Q: What does transition-state theory on HSE06-D3(BJ)//r2SCAN+rVV10 give for the reaction O-H* + Ru(EtCp)(NC4H4) → O-Ru(EtCp)* + pyrrole (Ru(EtCp)(NC4H4) = (ethylcyclopentadienyl)(pyrrolyl)ruthenium) at a full inhibitor layer of bis(dimethylamino)dimethylsilane (bound by SiMe2(NMe2)2 + H* → SiC4H12N* + C2H7N; 0.7 per nm²) on methylated amorphous SiO2 (a model of SiOCH), with 2.8 Si-CH3 and 1.4 OH per nm² (1.45 nm² cell, gas at 10 Pa) (remark: not checked against measurements; from a constrained structure, not a true saddle; one patch of a glass that a learned potential made; the slab may have a lower form; the true top may be higher; with estimated vibrations)?
A: The Arrhenius activation energy of the reaction from the adsorbed state (250 °C) is 1.28 eV, the log10 of the rate constant of the reaction from the adsorbed state in s⁻¹ (250 °C) is -0.5, the log10 of the reverse rate constant in s⁻¹ (250 °C) is 13.0 and the log10 of the reaction probability per collision (250 °C) is -13.5.